Calculated properties

zinc-blende GaP (F-43m), vacancy of Ga, charge -3
functional: r²SCAN
Bader charge of P (mean over 4 atoms 2.1 Å from the defect's centre): -0.67 e
Bader charge of Ga (mean over 6 atoms 3.7 Å from the defect's centre): 0.77 e
Bader charge of Ga (mean over 6 atoms 3.8 Å from the defect's centre): 0.77 e

amorphous SiO2 with 4.1 OH per nm², reaction [C4H10O3P]* + Ru(dmbd)(CO)3 → [C4H10O3P]Ru(dmbd)(CO)2* + CO (Ru(dmbd)(CO)3 = tricarbonyl(2,3-dimethylbutadiene)ruthenium) at a full inhibitor layer of butylphosphonic acid (bound by BuPO3H2 + OH* → PC4H10O3* + H2O; 3.4 per nm²), less one molecule per cell,, 1.45 nm² cell
functional: r2SCAN+rVV10
remark: not checked against measurements; one patch of a glass that a learned potential made; the reference layer relaxed to a lower form; the slab has a lower form
reaction energy (from the separated reactants to the adsorbed products): 0.75 eV
reaction energy (from the separated reactants to the separated products): 0.93 eV

bare amorphous InGaZnO4, C atom (in C2H6Al; bonded to 3 H and Al, and to Zn of the surface) of reacted AlMe3 (split into C2H6Al (on O and Zn) and CH3 (on In)), coverage 0.86 per nm²
functional: r2SCAN ΔSCF on r2SCAN+rVV10 geometries
remark: its lab check passed, but had no case like this; one small patch, and a learned potential made the glass; other products may be lower
core-level C 1s binding energy (from the vacuum level of the adsorbate-free surface, calibrated to one measured line): 290.05 eV

V_O with 2 added F near the a-SiO₂/a-InGaZnO₄ interface, within non-crystalline InGaZnO₄, 0.8 Å from interface no. 1
functional: HSE
remark: one site in one model; a lower structure may be missing; not checked against measurements
binding energy (positive if bound) relative to 2 free F atoms (Fermi level at mid-gap of amorphous InGaZnO4): 6.59 eV
binding energy (positive if bound) relative to 2 free F atoms (Fermi level at the CBM of amorphous InGaZnO4): 9.21 eV

aqueous cleavage of the In-O bond of In(OH)2(H2O)-OSn(OH)3 (a cluster model of an oxide of In, Ga, Zn or Sn, such as IGZO or ITO) by H3PO4, plus 3 explicit H2O, etchant conc. 1 M, route beginning with attachment of the incoming group to the metal
functional: B3LYP-D4/C-PCM
remark: this method missed its lab check; the metal has fewer neighbors than in many solids, so may react far more easily than its film; the metal may hold too few waters; ωB97M-V's barriers on metals are below measured ones; forms with a further bridge, which can be much lower, were left out
Gibbs energy rise at 25 °C (between the two points that set ωB97M-V's barrier): 44.2 kJ/mol

dissociation of adsorbed CH₃CNHCH into adsorbed CH₃CNHC and H on Ru(0001)
functional: rev-vdW-DF2
C-H distance in the transition state (breaking bond): 1.55 Å
magnitude of the transition state's imaginary frequency (rigid slab): 834 cm-1
net Bader charge on the adsorbate in the transition state: -0.60 e
zero-point correction to the forward barrier: -0.17 eV

amorphous In-Zn oxide (In:Zn = 1:3), O atom (bonded to 2 In and 2 Zn; 3.17 Å from the defect) at an O vacancy holding two H (charge 0; as two H on metals; the missing O was bonded to 1 In and 3 Zn; nearest metals Zn at 2.1 Å, Zn at 2.1 Å, Zn at 2.3 Å, In at 2.3 Å and Zn at 3.2 Å)
functional: r²SCAN
remark: such values missed their lab check; a learned potential made the glass
quadrupole coupling C_Q of ¹⁷O: 1.74 MHz
field-gradient asymmetry η: 0.69

BiOCl (monolayer, free-standing), defect: V_O
functional: rev-vdW-DF2
remark: one charge is never the lowest in HSE06 (negative U); such values missed their lab check
transition level above valence band (+2/+1): 1.96 eV
transition level below conduction band (+2/+1): 0.79 eV
transition level relative to the vacuum level (+2/+1): -5.70 eV
transition level above valence band (+1/0): 1.71 eV
transition level below conduction band (+1/0): 1.04 eV
transition level relative to the vacuum level (+1/0): -5.95 eV

clean GaAs(001)-β2(2×4), reaction AsH3(g) → AsH2* + H* (dissociative adsorption; AsH2 goes to the Ga atom and H to the As atom) at a threefold atom at the trench's edge and the dimer atom that it bears (bare Ga and bare As), 2.55 nm² cell
functional: HSE06-D3(BJ)//r2SCAN+rVV10
remark: not checked against measurements
adsorption energy before reaction (negative if bound): -0.87 eV
reaction energy (from the separated reactants to the product): -1.17 eV

shorted metal-ferroelectric-metal structure of Pca2_1 HfO₂(001) with Mo(110) as top and bottom electrodes, 8 cation planes thick, bcc Mo strained to fit the film, abrupt single-domain model, polarization counted from cubic fluorite, planes counted from the interface that the polarization points away from
functional: r2SCAN+rVV10
remark: not checked against measurements
density of states at the Fermi level in cation plane 7: 0.0079 per eV per cation
density of states at the Fermi level in cation plane 8: 0.19 per eV per cation

HCOOH adsorbed on silicon (100)-(2×1) with one OH and one H on every dimer, the OH groups lined up on the same side of the row, coverage 0.85 × 10¹⁴ cm⁻², molecular state
functional: RPBE-D3//r2SCAN+rVV10
remark: not checked against measurements; at best metastable, as a reacted form is lower in r2SCAN+rVV10
adsorption energy (negative if bound): -0.55 eV

an isolated pair of neutral Rh and Hg atoms, lowest electronic state found, spin-unrestricted
functional: scalar-relativistic r2SCAN
expectation value of S² (1.5 Å apart): 0.77
expectation value of S² (1.6 Å apart): 0.76
expectation value of S² (1.8 Å apart): 0.75
expectation value of S² (2 Å apart): 0.75
expectation value of S² (2.2 Å apart): 0.93
expectation value of S² (2.4 Å apart): 1.10